Computed values

| compound | space group | case | theory | remark | result |
|---|---|---|---|---|---|
| eveite Mn2(AsO4)(OH) | - | - | r2SCAN+U | without LO-TO splitting | highest optical phonon frequency at Γ 3753 1/cm |
| ScFe6Ga6 | #71 | - | r2SCAN | - | orientation-averaged linear expansion coefficient α(300 K) 13.5 10⁻⁶/K; linear thermal expansivity α averaged over the range 300–1000 K 14.4 10⁻⁶/K; direction-averaged linear thermal expansivity at room temperature from a full quasi-harmonic calculation 14.5 10⁻⁶/K; electronic component α_e of the coefficient of thermal expansion 0.1 10⁻⁶/K; thermodynamic Gruneisen parameter (300 K) 1.70; thermal pressure coefficient at room temperature 4.7 MPa/K |
| BaLaAuTeSe2 | #63 | electrons | r2SCAN+SOC | - | S (600 K, doping 1e+18 cm⁻³) -614 uV/K; S (600 K, doping 1e+19 cm⁻³) -417 uV/K; S (600 K, doping 1e+20 cm⁻³) -225 uV/K; S (600 K, doping 1e+21 cm⁻³) -63 uV/K |
| SnTa2O6 | #12 | holes | r2SCAN+SOC | - | peak thermoelectric power factor per relaxation time at room temperature 15 ×10¹⁰ W/(m K² s); peak thermoelectric power factor per relaxation time at 600 K 32 ×10¹⁰ W/(m K² s); peak thermoelectric power factor per relaxation time at 900 K 43 ×10¹⁰ W/(m K² s) |